Simulation summary

SevenNet-l3i5 (machine-learned potential) predicts that ordered Cd2Mg0.5Zn0.5N2 (P4/mmm, tetragonal) (superlattice with a 1 + 1 repeat) has an isotropic shear modulus μ (Hill approximation) of 25.13 GPa and a VRH Young's modulus of 68.59 GPa.
PET-OMat-S (machine-learned potential) predicts that MgCaAsBr (Pmm2, orthorhombic) has an isotropic shear modulus μ (Hill approximation) of 6.55 GPa, a VRH Young's modulus of 17.97 GPa and a highest Γ-point phonon frequency of the simulation cell of 329.4 cm⁻¹.
SevenNet-l3i5 (machine-learned potential) gives LuCsSeS (P21/m, monoclinic) (superlattice with a 2 + 2 repeat) an isotropic shear modulus μ (Hill approximation) of 22.03 GPa, a VRH Young's modulus of 55.46 GPa, a Poisson's ratio (Hill) of 0.259, a polycrystalline longitudinal sound velocity of 3.419 km/s, a transverse acoustic velocity vT in polycrystalline form of 1.951 km/s and a Debye temperature from elastic wave velocities of 207.6 K.
rigid-ion Morse (force field) gives ordered BaSn0.5Ge0.5O3 (P4/mmm, tetragonal) (superlattice with a 1 + 1 repeat) an isotropic shear modulus μ (Hill approximation) of 96.54 GPa and a VRH Young's modulus of 242.8 GPa.
PET-OMAD-S (machine-learned potential) gives TaAsP (Pmmn, orthorhombic) (superlattice with a 2 + 2 repeat) an isotropic shear modulus μ (Hill approximation) of 88.20 GPa and a VRH Young's modulus of 221.5 GPa.
EAM (force field) predicts that PbAg (P4/mmm, tetragonal) (superlattice with a 1 + 1 repeat) (remark: doubtful) has an isotropic shear modulus μ (Hill approximation) of 10.60 GPa, a VRH Young's modulus of 30.20 GPa and a Poisson's ratio (Hill) of 0.425.
GGA-PBE predicts that zinc-blende aluminum arsenide (F-43m, cubic) has an isotropic shear modulus μ (Hill approximation) of 39.80 GPa, a VRH Young's modulus of 99.74 GPa, a C11 of 103.8 GPa, a C12 of 49.08 GPa, a C44 of 51.13 GPa and a Poisson's ratio (Hill) of 0.253. As measured, AlAs (F-43m) has a shear modulus of 44 GPa, a Young's modulus of 116 GPa, a C11 of 119.9 GPa (zincblende), a C12 of 57.5 GPa (zincblende), a C44 of 57.2 GPa (zinc blende, 300 K) and a Poisson's ratio of 0.3 (zincblende).
MACE-MPA-0 (machine-learned potential) predicts that ordered YTa0.5Nb0.5O4 (P2, monoclinic) (superlattice with a 1 + 1 repeat) has an isotropic shear modulus μ (Hill approximation) of 61.54 GPa, a VRH Young's modulus of 160.7 GPa, a highest Γ-point phonon frequency of the simulation cell of 766.2 cm⁻¹, a Poisson's ratio (Hill) of 0.306, a polycrystalline longitudinal sound velocity of 5.905 km/s and a transverse acoustic velocity vT in polycrystalline form of 3.124 km/s.
GFN1-xTB (tight binding) predicts that wurtzite gallium(III) arsenide (P63mc, hexagonal) has an isotropic shear modulus μ (Hill approximation) of 28.91 GPa, a VRH Young's modulus of 73.67 GPa, a C11 of 96.62 GPa, a C12 of 36.64 GPa, a C13 of 26.47 GPa and a C33 of 117.4 GPa. When GaAs (F-43m) is measured, the Young's modulus is 116 GPa. When GaAs (zincblende, F-43m) is measured, the shear modulus is 48.8 GPa (isotropic polycrystal average).
PET-MAD-S 1.6 (machine-learned potential) predicts that ordered Cd0.25Mg0.25Zn0.5Se0.5S0.5 (Cmm2, orthorhombic) (superlattice with a 1 + 1 repeat) has an isotropic shear modulus μ (Hill approximation) of 23.63 GPa, a VRH Young's modulus of 62.66 GPa, a highest Γ-point phonon frequency of the simulation cell of 337.3 cm⁻¹, a Poisson's ratio (Hill) of 0.326, a polycrystalline longitudinal sound velocity of 4.582 km/s and a transverse acoustic velocity vT in polycrystalline form of 2.328 km/s.
MACE-MPA-0 (machine-learned potential) gives ordered ScTa0.5Nb0.5O4 (P2, monoclinic) (superlattice with a 1 + 1 repeat) an isotropic shear modulus μ (Hill approximation) of 65.41 GPa, a VRH Young's modulus of 173.0 GPa, a highest Γ-point phonon frequency of the simulation cell of 789.7 cm⁻¹, a Poisson's ratio (Hill) of 0.322, a polycrystalline longitudinal sound velocity of 6.638 km/s and a transverse acoustic velocity vT in polycrystalline form of 3.399 km/s.
GGA-PBEsol predicts that InGaSb2 (P3m1) (1 + 1 superlattice) has an isotropic shear modulus μ (Hill approximation) of 23.76 GPa, a VRH Young's modulus of 60.80 GPa, a highest Γ-point phonon frequency of the simulation cell of 204.9 cm⁻¹, a Poisson's ratio (Hill) of 0.280, an empirical Vickers hardness estimate of 3.587 GPa and a polycrystalline longitudinal sound velocity of 3.714 km/s.
PET-OMat-S (machine-learned potential) gives AuCoFe2 (Pmmm, orthorhombic) an isotropic shear modulus μ (Hill approximation) of 52.17 GPa, a VRH Young's modulus of 136.5 GPa and a highest Γ-point phonon frequency of the simulation cell of 251.3 cm⁻¹.
PET-OMat-S (machine-learned potential) predicts that Ni6FePt (R-3m) (2 + 2 superlattice) has an isotropic shear modulus μ (Hill approximation) of 89.74 GPa and a VRH Young's modulus of 233.2 GPa.
GGA-PBEsol predicts that ordered KSn0.5Ge0.5Sb (P3m1, trigonal) (superlattice with a 2 + 2 repeat) has an isotropic shear modulus μ (Hill approximation) of 15.05 GPa, a VRH Young's modulus of 37.68 GPa, a Poisson's ratio (Hill) of 0.252, a polycrystalline longitudinal sound velocity of 3.278 km/s, a transverse acoustic velocity vT in polycrystalline form of 1.888 km/s and a Debye temperature from elastic wave velocities of 193.4 K.
PBE+D3(BJ) predicts that BeBrCl (Ima2, orthorhombic) (superlattice with a 1 + 1 repeat) has an isotropic shear modulus μ (Hill approximation) of 7.07 GPa, a VRH Young's modulus of 17.42 GPa and a Poisson's ratio (Hill) of 0.232.
PET-OMat-S (machine-learned potential) gives Sn4CuAgNiCo (Pm, monoclinic) (superlattice with a 2 + 2 repeat) an isotropic shear modulus μ (Hill approximation) of 28.71 GPa and a VRH Young's modulus of 77.43 GPa.